Computed values

OsRu8As6 (R-3) by LDA => calculated band gap 0.0 eV
fcc Co by GGA-PBEsol => calculated band gap 0.0 eV [experimental value: band gap 0 eV (A1, metallic, no gap)]